First-principles data

Calculations on TiNbO4 (100) (I-4m2, #119) (7.8 Å thin film) with PBEsol yield a DOS within ~0.2 eV of EF of 0.188 states/eV per atom. With SCC-DFTB (tight binding), we obtain for Ag (001) (6.2 Å thin film) a DOS within ~0.2 eV of EF of 0.428 states/eV per atom. Calculations on TiMoP2 (010) (Imm2, #44) (8.2 Å thin film) with LDA yield a DOS within ~0.2 eV of EF of 0.671 states/eV per atom. With LDA, we obtain for Pt2Mo-type VNi2 (010) (8.8 Å thin film) a DOS within ~0.2 eV of EF of 1.243 states/eV per atom. Calculations on a freestanding sheet of GaTaTe4 (P2/m, #10) (number of layers: 2) with LDA yield a DOS within ~0.2 eV of EF of 0.428 states/eV per atom. Calculations on rocksalt GeC (001) (10.9 Å thin film) with r2SCAN (remark: doubtful) yield a DOS within ~0.2 eV of EF of 0.301 states/eV per atom. With rev-vdW-DF2, we obtain for the (110) surface of Ni3Al4 (C2/m) (3.6 Å film) a DOS within ~0.2 eV of EF of 0.634 states/eV per atom. With r2SCAN, we obtain for NiSbS (001) (P2_13, #198) (8.9 Å thin film) a DOS within ~0.2 eV of EF of 0.455 states/eV per atom. Calculations on the (100) surface of IrO2 (P42/mnm) (11.2 Å film) with vdW-DF-cx yield a DOS within ~0.2 eV of EF of 0.797 states/eV per atom. Calculations on NbTi (100) (Cmmm, #65) (9.7 Å thin film) with r2SCAN yield a DOS within ~0.2 eV of EF of 1.307 states/eV per atom. Calculations on NbMoN2 (11-20) (P-6m2, #187) (5.9 Å thin film) with PBEsol yield a DOS within ~0.2 eV of EF of 0.455 states/eV per atom. With PBEsol, we obtain for a (11-20)-cut slab of HfWC (with a thickness of about 8 Å) a DOS within ~0.2 eV of EF of 0.698 states/eV per atom. With LDA, we obtain for Fe2PtPd (110) (Pmmm, #47) (6.5 Å thin film) a DOS within ~0.2 eV of EF of 0.876 states/eV per atom, a spin polarization around the Fermi energy of -67.39 % and a highest spin moment of any atom of 3.067 μB. Calculations on HfNb3N4 (Imm2) with r2SCAN yield a DOS within ~0.2 eV of EF of 0.338 states/eV per atom. Calculations on a (11-20) film of Rh (about 8 Å thick) with PBEsol yield a DOS within ~0.2 eV of EF of 1.631 states/eV per atom. Calculations on the (10-10) surface of SiC (P63/mmc) (5.0 Å film) with PBE+D3(BJ) (remark: doubtful) yield a DOS within ~0.2 eV of EF of 0.156 states/eV per atom. Calculations on a (10-10) film of TaN (about 8 Å thick) with PBEsol yield a DOS within ~0.2 eV of EF of 0.386 states/eV per atom. With PBEsol, we obtain for a (001) film of TaC (about 11 Å thick) a DOS within ~0.2 eV of EF of 0.360 states/eV per atom. With PBEsol, we obtain for SrCu2N2 (P2/m, #10) a DOS within ~0.2 eV of EF of 0.695 states/eV per atom, a G_Hill of 53.20 GPa and a Young's modulus (Voigt–Reuss–Hill average) of 133.9 GPa. Calculations on a (010)-cut slab of Ti2GaSi (thickness ≈ 10 Å, indices referred to the ordered cell) with MS2 (remark: doubtful: a missing or small moment may come from starting with too little spin, or none) yield a DOS within ~0.2 eV of EF of 1.023 states/eV per atom. Calculations on NbWMoSi6 (Fmm2, #42) with PBEsol yield a DOS within ~0.2 eV of EF of 0.289 states/eV per atom. With PBE+SOC, we obtain for Ta2AsP (Imm2) a DOS within ~0.2 eV of EF of 0.127 states/eV per atom. Calculations on Ge2SiC (11-20) (P3m1, #156) (3.6 Å thin film) with PBE yield a DOS within ~0.2 eV of EF of 0.141 states/eV per atom. With PBE, we obtain for NaTl-type LiZn (111) (3.5 Å thin film) (remark: doubtful) a DOS within ~0.2 eV of EF of 0.564 states/eV per atom. Calculations on WMoSi4 (100) (C2/m, #12) (3.9 Å thin film) with PBE yield a DOS within ~0.2 eV of EF of 1.126 states/eV per atom. Calculations on Cu (001) (10.7 Å thin film) with revPBE yield a DOS within ~0.2 eV of EF of 0.290 states/eV per atom. With MS2, we obtain for the (111) surface of PdAl2 (Fm-3m) (17.2 Å film) a DOS within ~0.2 eV of EF of 0.385 states/eV per atom. Calculations on CoZn (P6_3/mmc, #194) with PBE yield a DOS within ~0.2 eV of EF of 1.071 states/eV per atom, a spin polarization around the Fermi energy of -63.95 % and a highest spin moment of any atom of 1.416 μB. With PBEsol, we obtain for In (001) (Im-3m, #229) (13.3 Å thin film) a DOS within ~0.2 eV of EF of 0.626 states/eV per atom. Calculations on gamma-CuTi-type TiAg (110) (4.1 Å thin film) with LDA yield a DOS within ~0.2 eV of EF of 1.251 states/eV per atom. Calculations on V2AlC MAX phase (10-10) (P6_3/mmc, #194) (7.6 Å thin film) with LDA yield a DOS within ~0.2 eV of EF of 0.936 states/eV per atom. Calculations on HfTaO4 (11-20) (R-3m, #166) (3.5 Å thin film) with PBE yield a DOS within ~0.2 eV of EF of 0.405 states/eV per atom.